Relaxed structures from a DFT study of these cases:
- N on O's site with added F near the interface of amorphous SiO2 on amorphous InGaZnO4
- N on O's site near the interface of amorphous SiO2 on amorphous InGaZnO4

They can include metastable forms and reference structures, such as a clean host or a free molecule. Learned potentials proposed many of the starting structures, and made any amorphous part.

A periodic cell (FGa20In20NO149Si35Zn20, charge +4), relaxed in r2SCAN:
246
Lattice="11 0 0 0 11 0 0 0 26.3236" pbc="T T T"
O 4.327 7.377 0.022
Si 9.515 10.038 0.153
Zn 9.073 2.019 0.344
O 7.872 10.159 0.32
O 10.241 0.474 0.49
O 6.928 1.963 0.532
Zn 0.557 5.76 0.461
Ga 6.378 0.22 0.625
O 2.022 2.533 0.626
O 1.553 7.516 0.589
O 4.75 3.646 0.69
O 9.654 5.987 0.948
In 5.459 5.826 0.998
O 6.735 7.493 1.119
O 2.832 10.657 1.079
O 10.085 8.959 1.225
In 1.15 0.84 1.54
O 9.204 3.248 1.831
Zn 2.993 3.733 1.939
In 8.691 7.455 1.928
Ga 0.787 8.492 2.075
O 1.155 4.811 2.171
O 5.822 10.813 2.326
Zn 4.301 9.447 2.524
Ga 10.755 3.684 2.655
O 4.227 5.38 2.669
Zn 7.881 2.476 2.886
O 2.524 8.441 2.943
O 0.675 10.304 3.014
O 0.495 2.06 3.121
O 10.776 7.439 3.274
Zn 7.399 10.285 3.386
O 3.324 2.573 3.511
O 6.172 2.848 3.504
O 6.969 5.545 3.633
O 8.139 8.57 3.588
O 8.565 0.853 3.734
Zn 3.542 6.933 3.724
Ga 5.442 4.507 3.797
In 4.983 1.213 3.867
Zn 0.737 5.896 3.956
O 5.067 8.117 4.045
O 3.752 10.568 4.09
Ga 2.088 9.893 4.182
O 10.326 4.452 4.341
In 10.582 0.719 4.437
Zn 6.747 7.387 4.605
In 9.771 8.211 5.016
Ga 2.572 2.213 5.135
In 8.379 4.945 5.101
O 2.313 6.175 5.051
O 6.34 10.935 5.061
O 1.494 0.743 5.435
O 4.744 4.59 5.514
Zn 5.054 9.487 5.471
O 8.279 6.884 5.697
O 1.446 9.092 5.665
O 9.745 10.194 5.699
In 8.05 0.618 5.942
O 4.258 1.782 5.949
Zn 10.938 3.62 6.114
O 9.596 2.073 6.173
O 7.202 3.498 6.201
O 10.944 6.878 6.195
O 1.855 3.534 6.306
Ga 3.16 5.095 6.379
Ga 1.611 7.523 6.609
Ga 5.365 3.195 6.66
O 6.145 8.286 6.872
O 3.862 9.961 6.979
O 9.552 4.668 7.072
In 1.819 10.564 7.254
O 3.12 6.702 7.426
Ga 8.51 3.191 7.498
Ga 4.565 0.593 7.622
Zn 9.963 9.944 7.717
O 5.994 1.815 7.821
O 3.847 3.932 7.845
Ga 9.931 6.463 7.755
Zn 4.508 8.132 7.82
O 8.022 10.564 7.835
O 9.224 8.172 7.944
Ga 7.43 8.737 8.069
O 1.483 8.674 8.305
O 2.889 1.139 8.376
Ga 2.288 2.908 8.431
O 0.231 0.061 8.551
O 6.229 5.156 8.585
O 0.634 6.003 8.633
O 8.564 2.05 8.879
O 0.461 3.148 8.907
O 5.619 10.59 8.881
Ga 7.127 0.777 9.027
N 6.93 4.227 9.015
Zn 10.351 1.546 9.475
O 9.145 5.689 9.512
In 2.226 7.094 9.534
Zn 4.467 4.381 9.678
Ga 10.812 4.743 9.68
O 4.282 7.95 9.752
O 7.357 8.385 9.925
O 6.397 3.587 9.974
Zn 0.914 9.696 10.104
O 2.962 3.149 10.259
In 4.744 9.863 10.539
Ga 8.021 6.705 10.604
O 3.429 5.715 10.653
O 7.548 0.432 10.818
O 2.663 10.251 11.02
O 10.397 10.539 11.018
In 2.869 1.298 11.173
O 1.316 8.03 11.234
In 8.537 9.614 11.311
O 4.923 0.82 11.375
O 9.832 2.295 11.41
O 0.422 5.002 11.394
O 6.432 6.103 11.398
Ga 4.748 6.893 11.392
Zn 2.284 4.387 11.632
In 7.823 2.234 11.845
O 9.093 7.538 11.864
F 8.188 4.327 12.226
Ga 10.704 0.862 12.314
O 1.245 1.806 12.282
O 4.753 8.624 12.253
Zn 10.378 3.869 12.62
In 0.126 6.93 12.554
O 5.976 2.78 12.681
Si 5.116 1.387 12.919
In 2.604 8.988 12.949
In 6.25 4.83 13.149
O 4.425 5.922 13.112
O 7.565 9.542 13.183
O 3.626 1.731 13.345
O 2.352 4.369 13.572
O 2.105 7.005 13.62
O 10.13 5.513 13.727
O 9.836 10.963 13.672
O 5.872 0.265 13.786
Zn 8.521 7.936 13.843
Ga 5.744 9.239 13.787
O 1.301 10.273 13.883
O 10.439 8.367 13.993
O 8.256 2.081 14.074
Si 3.076 5.766 14.058
O 10.783 2.731 14.162
Zn 7.817 0.198 14.311
In 1.891 2.375 14.285
Si 10.839 9.87 14.419
O 6.546 7.704 14.55
O 4.029 9.283 14.634
Si 9.444 2.59 15.083
O 6.504 5.099 15.101
Si 9.751 5.478 15.302
O 8.606 6.643 15.525
O 3.474 5.713 15.614
Si 6.936 6.54 15.631
O 9.1 4.051 15.676
O 10.464 10.05 15.986
O 2.051 2.044 16.213
O 0.069 5.762 16.159
Si 4.058 9.68 16.232
O 9.769 1.595 16.307
O 5.442 10.522 16.344
O 7.935 10.847 16.426
O 2.781 10.524 16.69
Si 9.546 0.08 16.818
O 4.445 3.723 17.039
Si 3.557 5.069 17.117
O 6.509 6.92 17.116
O 4.282 8.379 17.133
Si 6.542 0.192 17.296
Si 2.456 0.996 17.341
O 6.284 1.783 17.39
O 2.042 4.803 17.625
Si 0.608 5.557 17.668
Si 4.974 2.548 18.02
Si 5.213 7.37 17.985
O 3.795 1.45 18.154
O 4.285 6.062 18.175
O 0.773 7.048 18.272
O 1.254 0.844 18.4
O 9.809 10.879 18.374
O 10.529 4.692 18.506
O 6.635 10.516 18.742
Si 10.881 0.78 19.227
O 5.837 8.059 19.319
O 10.116 2.193 19.354
O 5.41 3.144 19.458
O 2.773 8.241 19.59
Si 1.348 7.478 19.709
Si 10.33 3.723 19.785
Si 6.031 9.577 19.916
O 4.539 10.027 20.36
O 3.153 3.933 20.514
O 0.336 8.489 20.467
O 1.598 6.148 20.579
O 0.19 0.121 20.657
O 0.652 3.725 20.691
Si 4.74 3.849 20.742
O 9.067 4.231 20.689
O 5.245 5.38 20.924
Si 3.47 8.94 20.882
Si 1.858 4.664 21.122
O 6.935 9.729 21.236
Si 0.723 9.782 21.379
O 2.318 9.742 21.68
O 4.154 7.759 21.785
O 5.031 3.003 22.095
Si 5.079 6.469 22.103
Si 8.842 4.007 22.268
O 6.581 6.951 22.406
O 7.596 3.046 22.58
O 1.991 4.811 22.731
Si 6.956 10.347 22.75
O 0.031 9.705 22.821
O 6.219 0.788 22.857
O 10.23 3.458 22.886
O 9.02 8.022 22.881
Si 6.19 2.385 23.027
O 8.595 5.405 23.116
O 8.534 10.618 23.084
Si 7.928 6.905 23.246
O 4.446 5.681 23.409
Si 9.586 9.447 23.429
O 6.356 9.302 23.807
Si 2.989 5.168 23.931
Si 10.666 3.446 24.432
O 0.848 2.36 24.638
O 5.866 2.748 24.598
O 3.064 3.797 24.834
O 2.418 6.425 24.813
O 7.657 6.939 24.86
O 9.809 9.418 25.036
O 3.071 0.986 25.105
O 10.974 4.904 25.111
O 9.229 3.115 25.175
O 2.845 9.188 25.223
Si 2.315 2.438 25.336
In 8.768 5.226 25.584
In 6.28 8.438 25.614
Si 2.786 7.654 25.811
Si 3.417 10.582 25.877
O 5.055 10.366 26.015
Si 6.041 3.21 26.132
O 6.903 4.595 26.29

A periodic cell (FGa20In20NO149Si35Zn20, charge +3, net moment 1 μB), relaxed in r2SCAN:
246
Lattice="11 0 0 0 11 0 0 0 26.3236" pbc="T T T"
O 4.358 7.362 0.04
Si 9.528 10.021 0.146
Zn 9.101 2.011 0.325
O 7.883 10.142 0.287
O 10.252 0.465 0.447
Zn 0.578 5.769 0.488
O 6.943 1.955 0.55
O 2.054 2.54 0.608
O 1.582 7.527 0.603
Ga 6.407 0.202 0.679
O 4.765 3.65 0.691
O 9.676 6.015 0.947
In 5.489 5.816 1.054
O 6.769 7.478 1.133
O 2.826 10.674 1.055
O 10.102 8.969 1.238
In 1.156 0.84 1.505
O 9.228 3.272 1.779
Zn 2.994 3.727 1.953
In 8.725 7.468 1.96
Ga 0.83 8.508 2.103
O 1.17 4.808 2.176
O 5.88 10.787 2.375
Zn 4.394 9.412 2.592
Ga 10.765 3.676 2.657
O 4.231 5.375 2.701
Zn 7.884 2.485 2.807
O 2.575 8.474 2.951
O 0.717 10.306 2.988
O 0.523 2.054 3.073
O 10.791 7.446 3.273
O 3.407 2.593 3.516
O 6.212 2.861 3.529
Zn 7.458 10.287 3.501
O 8.117 8.526 3.63
O 8.563 0.882 3.664
O 6.93 5.518 3.703
Zn 3.559 6.953 3.742
In 5.04 1.226 3.933
Ga 5.398 4.474 3.863
Zn 0.719 5.885 3.99
O 5.101 8.109 4.087
O 3.828 10.567 4.109
Ga 2.13 9.961 4.197
O 10.293 4.467 4.31
In 10.596 0.697 4.396
Zn 6.754 7.342 4.698
O 2.315 6.214 5.039
In 9.762 8.189 5.029
O 6.398 0.002 5.141
Ga 2.591 2.224 5.115
In 8.363 4.848 5.106
O 1.586 0.685 5.357
Zn 5.111 9.52 5.496
O 4.745 4.606 5.601
O 1.448 9.09 5.638
O 9.704 10.177 5.625
O 8.316 6.793 5.742
In 8.065 0.913 5.951
O 4.27 1.829 6.005
O 9.852 1.946 5.97
O 1.784 3.597 6.069
Zn 10.877 3.553 6.126
O 10.964 6.861 6.179
O 7.269 3.301 6.252
Ga 3.068 5.06 6.366
Ga 1.631 7.529 6.573
Ga 5.347 3.289 6.834
O 6.153 8.262 6.844
O 3.859 9.962 6.973
O 9.523 4.652 7.108
In 1.805 10.551 7.227
O 3.113 6.7 7.414
Ga 4.523 0.612 7.626
Zn 9.916 10.016 7.595
Ga 9.923 6.487 7.715
Zn 4.506 8.113 7.793
O 7.984 10.607 7.763
Ga 8.273 3.53 7.851
O 3.585 3.927 7.868
O 9.23 8.208 7.906
O 5.858 1.886 8.005
Ga 7.434 8.781 8.026
O 1.495 8.675 8.3
O 2.839 1.094 8.413
O 5.948 4.796 8.409
O 0.207 0.044 8.515
Ga 2.244 2.845 8.571
O 0.622 6.009 8.618
O 8.581 2.006 8.742
O 5.609 10.55 8.848
O 0.44 3.144 8.941
Ga 7.091 0.777 8.985
N 6.928 4.207 9.096
Zn 10.326 1.529 9.411
O 9.148 5.698 9.496
In 2.234 7.079 9.502
Zn 4.445 4.309 9.67
Ga 10.819 4.768 9.681
O 4.283 7.935 9.738
O 7.355 8.385 9.88
Zn 0.893 9.682 10.062
O 6.443 3.554 10.153
O 2.974 3.095 10.35
In 4.73 9.856 10.515
O 3.42 5.69 10.641
Ga 7.999 6.702 10.577
O 7.541 0.457 10.766
O 2.65 10.224 11.019
O 10.379 10.553 10.985
O 1.309 8.015 11.212
In 8.516 9.625 11.246
In 2.854 1.251 11.265
O 4.923 0.78 11.433
O 9.767 2.335 11.372
O 0.411 5 11.402
O 6.422 6.13 11.4
Ga 4.73 6.885 11.367
Zn 2.276 4.393 11.648
In 7.719 2.339 11.674
O 9.079 7.544 11.832
O 4.739 8.622 12.243
Ga 10.624 0.9 12.264
O 1.193 1.799 12.296
F 8.184 4.372 12.279
In 0.108 6.939 12.533
Zn 10.324 3.881 12.615
O 5.945 2.772 12.743
In 2.596 8.97 12.933
Si 5.105 1.373 12.969
In 6.227 4.835 13.143
O 4.409 5.93 13.108
O 7.548 9.574 13.117
O 3.597 1.682 13.386
O 2.355 4.358 13.587
O 2.086 6.997 13.621
O 10.126 5.535 13.729
O 9.845 10.986 13.659
Zn 8.507 7.968 13.797
Ga 5.736 9.258 13.766
O 5.857 0.26 13.852
O 1.317 10.254 13.895
O 10.419 8.387 13.967
O 8.248 2.111 14.051
Si 3.065 5.766 14.058
Zn 7.826 0.237 14.236
O 10.764 2.779 14.173
In 1.848 2.373 14.29
Si 10.84 9.884 14.398
O 6.573 7.751 14.543
O 4.026 9.273 14.633
Si 9.413 2.613 15.073
O 6.489 5.145 15.092
Si 9.742 5.493 15.3
O 8.611 6.668 15.531
O 3.471 5.72 15.615
Si 6.945 6.577 15.62
O 9.074 4.075 15.679
O 10.46 10.069 15.966
O 2.039 2.048 16.22
O 0.066 5.758 16.16
Si 4.045 9.671 16.226
O 9.749 1.614 16.298
O 5.428 10.502 16.377
O 7.927 10.849 16.415
O 2.772 10.525 16.684
Si 9.534 0.094 16.795
O 4.447 3.721 17.034
Si 3.563 5.071 17.111
O 6.507 6.959 17.104
O 4.245 8.366 17.131
Si 6.544 0.188 17.292
Si 2.452 0.994 17.338
O 6.278 1.779 17.383
O 2.049 4.805 17.627
Si 0.611 5.553 17.663
Si 4.973 2.545 18.014
Si 5.206 7.381 17.976
O 3.789 1.453 18.152
O 4.3 6.056 18.172
O 0.776 7.044 18.269
O 1.259 0.836 18.408
O 9.806 10.886 18.352
O 10.538 4.687 18.508
O 6.649 10.53 18.751
Si 10.877 0.77 19.217
O 5.828 8.074 19.31
O 10.124 2.188 19.359
O 5.412 3.14 19.453
O 2.775 8.246 19.582
Si 1.358 7.47 19.703
Si 10.343 3.718 19.787
Si 6.032 9.588 19.914
O 4.538 10.04 20.353
O 3.168 3.915 20.545
O 0.341 8.468 20.47
O 0.173 0.099 20.645
O 1.627 6.139 20.564
O 0.669 3.722 20.687
Si 4.759 3.845 20.747
O 9.082 4.227 20.692
O 5.253 5.382 20.911
Si 3.474 8.945 20.873
Si 1.872 4.66 21.13
O 6.927 9.726 21.243
Si 0.72 9.769 21.373
O 2.316 9.742 21.67
O 4.166 7.764 21.769
O 5.075 3.006 22.097
Si 5.088 6.473 22.091
Si 8.864 3.997 22.274
O 6.592 6.946 22.395
O 7.637 3.01 22.578
O 1.989 4.833 22.737
O 0.03 9.693 22.816
Si 6.954 10.331 22.765
O 6.227 0.778 22.876
O 10.265 3.474 22.884
O 9.026 8.001 22.877
Si 6.222 2.377 23.039
O 8.592 5.389 23.115
O 8.534 10.592 23.096
Si 7.93 6.889 23.251
O 4.452 5.685 23.39
Si 9.591 9.422 23.434
O 6.35 9.281 23.814
Si 3.002 5.176 23.934
Si 10.692 3.455 24.435
O 0.876 2.366 24.627
O 5.907 2.757 24.605
O 3.096 3.792 24.809
O 2.446 6.427 24.828
O 7.659 6.923 24.861
O 9.827 9.378 25.036
O 3.105 0.986 25.083
O 10.995 4.906 25.126
O 9.247 3.115 25.157
O 2.893 9.181 25.223
Si 2.347 2.437 25.324
In 8.787 5.222 25.611
In 6.299 8.434 25.639
Si 2.82 7.655 25.831
Si 3.445 10.587 25.879
O 5.082 10.373 26.041
Si 6.061 3.208 26.148
O 6.929 4.587 26.32

A periodic cell (FGa20In20NO149Si35Zn20, charge +6), relaxed in HSE06:
246
Lattice="11 0 0 0 11 0 0 0 26.3236" pbc="T T T"
Si 9.389 10.056 0.066
O 6.765 1.859 0.329
Zn 8.8 2.076 0.309
Zn 0.629 5.72 0.287
O 7.742 10.042 0.287
O 4.609 10.266 0.335
O 9.961 0.532 0.47
O 1.697 7.392 0.501
Ga 6.252 0.13 0.607
O 2.052 2.362 0.573
O 4.708 3.658 0.61
O 1.93 10.258 0.681
O 9.744 5.953 0.935
In 5.534 5.751 0.966
O 6.834 7.405 1.1
O 10.153 9.031 1.078
In 0.851 0.874 1.413
Ga 0.998 8.687 1.727
O 9.169 3.227 1.847
Zn 3.037 3.589 1.846
In 8.844 7.526 1.8
O 1.22 4.724 2.029
O 6.075 10.964 2.429
Zn 4.601 9.482 2.473
Ga 10.746 3.722 2.615
O 4.348 5.405 2.66
O 2.723 8.477 2.741
O 0.737 10.356 3.027
O 0.443 2.074 3.066
Zn 7.99 2.534 3.091
O 0.025 7.601 3.106
O 6.227 2.871 3.539
Zn 1.057 6.046 3.478
O 8.362 8.706 3.455
Zn 7.592 10.431 3.507
O 3.387 2.656 3.563
O 7.048 5.567 3.626
Zn 3.718 6.998 3.635
Ga 5.52 4.534 3.795
In 5.041 1.25 3.905
O 3.804 10.627 3.946
O 5.222 8.205 3.987
Ga 2.227 9.783 3.996
O 8.721 1.066 4.146
O 10.374 4.618 4.235
In 10.756 0.631 4.424
Zn 6.946 7.482 4.357
O 2.423 6.231 4.942
In 10.015 8.256 4.87
In 8.463 5.095 5.062
O 6.441 10.963 5.139
Ga 2.605 2.33 5.171
O 4.907 4.638 5.539
O 8.439 7.058 5.544
O 1.497 9.128 5.525
Zn 5.211 9.471 5.493
O 1.456 0.966 5.587
O 9.841 10.193 5.773
Zn 0.365 4.764 5.938
O 4.334 1.855 5.958
In 8.098 0.572 6.179
O 7.347 3.564 6.19
O 0.102 6.821 6.209
O 1.972 3.749 6.318
Ga 3.339 5.17 6.344
Ga 1.763 7.585 6.515
Ga 5.493 3.224 6.669
O 6.167 8.244 6.934
O 3.891 10.007 6.864
O 9.661 4.803 6.983
In 1.835 10.58 7.191
O 3.216 6.722 7.371
Ga 4.529 0.65 7.55
O 9.263 1.716 7.526
Ga 8.655 3.383 7.466
O 6.129 1.752 7.807
O 3.98 3.925 7.846
Ga 10.063 6.519 7.845
Zn 10.004 9.902 7.776
Zn 4.516 8.243 7.865
O 9.29 8.143 7.988
O 7.981 10.438 7.996
Ga 7.489 8.598 8.093
O 1.583 8.649 8.161
O 2.869 1.195 8.26
Ga 2.279 2.943 8.389
O 0.322 10.953 8.624
O 6.555 4.869 8.659
O 0.706 5.973 8.671
O 0.452 3.174 8.918
O 5.38 10.599 8.922
Ga 6.927 0.568 9.066
Zn 10.408 1.531 9.312
O 7.941 3.336 9.29
N 6.84 3.94 9.39
O 9.203 5.716 9.525
In 2.235 7.152 9.525
Zn 4.316 4.419 9.666
Ga 10.846 4.745 9.737
O 4.264 7.966 9.784
O 7.378 8.348 9.948
O 2.89 3.138 10.247
O 6.054 3.505 10.239
Zn 0.914 9.733 10.205
Ga 8.037 6.69 10.648
In 4.61 9.86 10.625
O 7.636 0.527 10.72
O 3.401 5.75 10.665
O 10.347 10.534 11.032
O 2.614 10.309 11.121
O 1.291 8.033 11.202
In 2.882 1.349 11.285
O 9.792 2.277 11.319
In 8.524 9.608 11.324
O 0.418 5.007 11.439
O 6.428 6.07 11.397
Ga 4.75 6.885 11.433
O 4.939 0.789 11.464
Zn 2.271 4.404 11.659
O 9.095 7.543 11.882
In 7.847 2.158 12.023
F 8.148 4.272 12.227
Ga 10.684 0.879 12.284
O 1.214 1.84 12.311
O 4.72 8.606 12.302
Zn 10.368 3.866 12.643
In 0.12 6.944 12.567
O 5.992 2.735 12.807
Si 5.109 1.363 13.014
O 4.421 5.886 13.107
In 2.605 8.983 13.08
In 6.237 4.808 13.196
O 7.55 9.581 13.166
O 3.606 1.732 13.378
O 2.355 4.357 13.591
O 2.111 6.986 13.591
O 10.1 5.522 13.722
O 9.838 10.988 13.661
Ga 5.742 9.227 13.83
O 5.846 0.238 13.883
Zn 8.533 7.957 13.861
O 1.298 10.289 13.913
O 10.447 8.396 13.966
O 8.247 2.039 14.143
Si 3.077 5.754 14.067
O 10.75 2.724 14.171
In 1.86 2.385 14.328
Zn 7.8 0.157 14.436
Si 10.825 9.896 14.418
O 6.596 7.714 14.543
O 4.044 9.246 14.698
Si 9.443 2.577 15.134
O 6.518 5.131 15.12
Si 9.753 5.473 15.307
O 8.629 6.649 15.547
O 3.49 5.737 15.608
O 9.095 4.049 15.683
Si 6.966 6.563 15.652
O 10.418 10.036 15.972
O 0.094 5.743 16.123
O 2.018 2.015 16.229
O 9.76 1.567 16.338
Si 4.058 9.643 16.303
O 5.46 10.443 16.435
O 7.924 10.825 16.506
O 2.791 10.518 16.704
Si 9.541 0.052 16.86
O 4.421 3.689 16.957
Si 3.579 5.061 17.099
O 6.528 6.988 17.113
O 4.229 8.335 17.197
Si 6.529 0.161 17.389
Si 2.452 0.982 17.358
O 6.267 1.75 17.404
O 2.064 4.839 17.605
Si 0.606 5.538 17.644
Si 4.959 2.554 17.981
Si 5.225 7.351 18.007
O 3.784 1.462 18.155
O 4.362 5.999 18.158
O 0.682 7.013 18.288
O 1.26 0.812 18.411
O 10.548 4.611 18.427
O 9.841 10.808 18.395
O 6.603 10.524 18.855
Si 10.89 0.748 19.232
O 10.084 2.136 19.295
O 5.831 8.036 19.344
O 5.388 3.23 19.377
Si 10.35 3.657 19.712
Si 1.202 7.439 19.746
O 2.678 8.097 19.651
Si 5.939 9.546 19.97
O 4.412 9.946 20.312
O 3.18 4.193 20.433
O 0.232 8.527 20.438
O 0.699 3.607 20.586
O 9.1 4.191 20.606
O 0.212 0.149 20.677
Si 4.749 3.95 20.66
O 1.309 6.126 20.671
O 5.402 5.415 20.924
Si 3.386 8.848 20.897
Si 1.789 4.653 21.082
O 6.717 9.644 21.373
Si 0.673 9.778 21.376
O 2.251 9.649 21.714
O 4.113 7.699 21.807
O 4.958 3.022 21.971
Si 5.062 6.434 22.125
Si 8.823 3.959 22.168
O 7.538 3.048 22.459
O 6.474 7.003 22.649
O 1.919 4.662 22.697
O 6.109 0.838 22.804
O 10.177 3.36 22.825
O 8.936 8.041 22.802
O 10.937 9.738 22.797
Si 6.806 10.386 22.82
Si 6.117 2.434 22.911
O 8.593 5.379 22.966
O 8.403 10.62 23.045
Si 7.958 6.845 23.205
O 4.386 5.531 23.323
Si 9.481 9.47 23.351
Si 2.972 4.952 23.857
O 6.179 9.574 24.079
Si 10.607 3.351 24.368
O 5.79 2.86 24.462
O 0.753 2.234 24.649
O 3.042 3.555 24.715
O 2.442 6.161 24.829
O 7.816 6.876 24.845
O 10.938 4.809 25.034
O 9.678 9.447 24.958
O 2.979 0.772 25.078
O 9.165 3.091 25.123
O 2.967 8.952 25.05
Si 2.257 2.25 25.265
In 8.802 5.161 25.607
In 6.38 8.27 25.564
Si 2.906 7.45 25.69
Si 3.123 10.352 25.868
Si 5.965 3.187 26.014
O 4.464 7.194 26.173
O 6.919 4.503 26.271

A periodic cell (FGa20In20NO149Si35Zn20, charge +5, net moment 1 μB), relaxed in HSE06:
246
Lattice="11 0 0 0 11 0 0 0 26.3236" pbc="T T T"
Si 9.387 10.079 0.071
O 6.76 1.883 0.33
Zn 8.794 2.101 0.331
Zn 0.643 5.741 0.304
O 7.738 10.067 0.285
O 4.613 10.296 0.332
O 9.959 0.557 0.465
O 1.71 7.415 0.524
Ga 6.25 0.158 0.629
O 2.051 2.377 0.587
O 4.698 3.692 0.611
O 1.929 10.286 0.688
O 9.76 5.979 0.942
In 5.556 5.768 1.032
O 6.87 7.411 1.11
O 10.161 9.06 1.079
In 0.843 0.895 1.438
In 8.88 7.548 1.833
Ga 1.01 8.718 1.756
O 9.166 3.265 1.851
Zn 3.045 3.61 1.869
O 1.232 4.75 2.033
O 6.075 10.982 2.441
Zn 4.599 9.526 2.503
Ga 10.751 3.753 2.613
O 4.342 5.426 2.703
O 2.721 8.533 2.766
O 0.729 10.389 3.042
O 0.431 2.103 3.078
Zn 7.987 2.57 3.11
O 0.019 7.625 3.107
O 6.202 2.909 3.458
Zn 1.057 6.067 3.504
O 8.36 8.725 3.465
Zn 7.604 10.457 3.513
O 3.402 2.68 3.571
O 7.023 5.59 3.628
Zn 3.715 7.041 3.652
Ga 5.503 4.546 3.857
In 5.057 1.294 3.95
O 5.228 8.235 3.985
Ga 2.224 9.85 4.027
O 3.81 10.672 3.962
O 8.715 1.081 4.117
O 10.377 4.682 4.204
Zn 6.944 7.5 4.368
In 10.748 0.674 4.462
In 10.011 8.282 4.886
In 8.463 5.101 5.043
O 2.433 6.288 4.951
O 6.439 10.986 5.13
Ga 2.625 2.363 5.189
O 8.438 7.064 5.541
O 1.494 9.158 5.54
Zn 5.219 9.495 5.495
O 1.499 0.955 5.564
O 4.95 4.682 5.627
O 9.82 10.217 5.754
Zn 0.347 4.785 5.929
O 4.357 1.935 5.991
O 7.431 3.456 6.043
In 8.055 0.67 6.177
O 1.958 3.806 6.202
O 0.101 6.854 6.203
Ga 3.321 5.164 6.373
Ga 1.768 7.605 6.51
Ga 5.581 3.323 6.808
O 6.176 8.284 6.925
O 3.902 10.025 6.861
O 9.654 4.832 6.963
In 1.846 10.596 7.208
O 9.424 1.748 7.351
Ga 8.665 3.378 7.42
O 3.214 6.743 7.375
Ga 4.54 0.679 7.522
O 6.194 1.712 7.728
Zn 9.985 9.965 7.744
Ga 10.046 6.544 7.827
O 3.849 3.945 7.907
Zn 4.525 8.247 7.857
O 9.299 8.184 7.97
O 7.987 10.49 7.997
Ga 7.501 8.639 8.08
O 1.604 8.666 8.185
O 2.882 1.191 8.271
O 6.442 4.55 8.405
Ga 2.327 2.935 8.512
O 0.321 10.964 8.631
O 0.687 5.993 8.658
O 0.503 3.2 8.939
O 5.369 10.653 8.939
Ga 6.923 0.61 9.082
Zn 10.426 1.581 9.21
O 8.049 3.189 9.185
N 6.977 3.928 9.411
O 9.191 5.726 9.494
In 2.264 7.11 9.5
Zn 4.472 4.306 9.729
Ga 10.829 4.765 9.722
O 4.275 7.963 9.776
O 7.367 8.329 9.923
Zn 0.921 9.686 10.173
O 2.958 3.08 10.339
O 6.167 3.369 10.266
O 3.445 5.699 10.617
Ga 8.009 6.653 10.621
In 4.618 9.852 10.621
O 7.628 0.496 10.732
O 10.354 10.444 11.047
O 2.614 10.271 11.125
O 1.316 7.984 11.194
O 9.778 2.259 11.308
In 8.51 9.573 11.292
In 2.881 1.299 11.365
O 0.422 4.987 11.426
O 6.408 6.056 11.386
Ga 4.738 6.869 11.409
O 4.941 0.743 11.537
Zn 2.293 4.408 11.645
In 7.782 2.216 11.91
O 9.072 7.5 11.864
Ga 10.64 0.843 12.238
F 8.148 4.293 12.243
O 1.185 1.778 12.343
O 4.717 8.587 12.298
In 0.106 6.922 12.547
Zn 10.365 3.83 12.618
O 5.969 2.717 12.867
Si 5.108 1.336 13.077
O 4.404 5.878 13.099
In 2.599 8.944 13.055
O 7.537 9.566 13.133
In 6.216 4.793 13.18
O 3.597 1.675 13.447
O 2.359 4.329 13.585
O 2.091 6.959 13.601
O 10.102 5.499 13.713
O 9.85 10.974 13.666
Zn 8.517 7.941 13.83
Ga 5.737 9.222 13.824
O 5.853 0.215 13.948
O 1.31 10.231 13.94
O 10.427 8.373 13.95
O 8.265 2.04 14.074
Si 3.065 5.731 14.062
O 10.757 2.758 14.193
In 1.835 2.367 14.339
Zn 7.829 0.16 14.368
Si 10.825 9.866 14.412
O 6.597 7.722 14.55
O 4.036 9.225 14.695
Si 9.424 2.572 15.103
O 6.492 5.135 15.107
Si 9.739 5.448 15.29
O 8.622 6.63 15.536
O 3.479 5.713 15.605
Si 6.961 6.556 15.643
O 9.06 4.035 15.674
O 10.404 10.011 15.967
O 0.076 5.71 16.123
O 1.998 1.993 16.245
O 9.733 1.553 16.308
Si 4.041 9.617 16.296
O 5.434 10.419 16.461
O 7.907 10.809 16.488
O 2.775 10.491 16.711
Si 9.522 0.039 16.834
O 4.407 3.669 16.961
Si 3.573 5.045 17.096
O 6.527 6.976 17.11
O 4.211 8.303 17.187
Si 6.522 0.145 17.378
Si 2.442 0.955 17.362
O 6.255 1.735 17.403
O 2.058 4.832 17.612
Si 0.595 5.521 17.639
Si 4.947 2.532 17.982
Si 5.22 7.336 17.998
O 3.774 1.44 18.16
O 4.363 5.978 18.156
O 0.666 7 18.279
O 1.26 0.78 18.428
O 10.547 4.599 18.441
O 9.823 10.806 18.374
O 6.608 10.518 18.853
Si 10.874 0.728 19.222
O 10.087 2.125 19.294
O 5.821 8.031 19.335
O 5.372 3.209 19.381
O 2.663 8.09 19.635
Si 10.349 3.642 19.722
Si 1.191 7.425 19.734
Si 5.931 9.543 19.959
O 4.399 9.94 20.294
O 0.219 8.505 20.437
O 3.17 4.168 20.453
O 0.69 3.596 20.608
O 9.094 4.169 20.611
O 0.174 0.123 20.672
Si 4.742 3.932 20.666
O 1.309 6.113 20.658
O 5.389 5.402 20.919
Si 3.376 8.841 20.879
Si 1.782 4.646 21.096
O 6.698 9.654 21.369
Si 0.657 9.76 21.37
O 2.239 9.643 21.696
O 4.103 7.692 21.788
O 4.963 3.011 21.978
Si 5.055 6.43 22.115
Si 8.82 3.957 22.177
O 7.542 3.038 22.473
O 6.47 7 22.623
O 1.911 4.689 22.709
O 6.107 0.836 22.843
O 10.176 3.372 22.841
O 8.928 8.041 22.808
O 10.935 9.72 22.799
Si 6.803 10.381 22.823
Si 6.118 2.434 22.932
O 8.585 5.385 22.95
O 8.403 10.62 23.027
Si 7.945 6.844 23.203
O 4.381 5.537 23.319
Si 9.474 9.47 23.354
Si 2.969 4.969 23.87
O 6.193 9.543 24.069
Si 10.604 3.374 24.386
O 5.789 2.889 24.472
O 0.747 2.255 24.664
O 3.035 3.568 24.719
O 2.459 6.181 24.85
O 7.799 6.87 24.84
O 10.94 4.833 25.044
O 9.666 9.463 24.961
O 2.973 0.79 25.08
O 9.161 3.117 25.139
O 2.978 8.966 25.07
Si 2.252 2.265 25.282
In 8.8 5.182 25.638
In 6.392 8.283 25.595
Si 2.923 7.467 25.721
Si 3.124 10.374 25.88
Si 5.959 3.215 26.029
O 4.478 7.209 26.21
O 6.918 4.524 26.294
